{"compound": "free-standing (001) slab of monoclinic (P21/c) HfO₂ with 6 cation layers", "system": "2×1 cell with bare faces: 1 Y substituted for Hf, 1 H_i, 53 Å² cell, dopant layer = 2nd cation layer from the surface", "method": "r2SCAN on r2SCAN+rVV10 geometries", "remark": "the same calculation in r2SCAN+rVV10 missed its lab check; includes a move of the H to the surface", "segregation energy from the film's middle (negative if favorable) [eV per Y]": -1.132}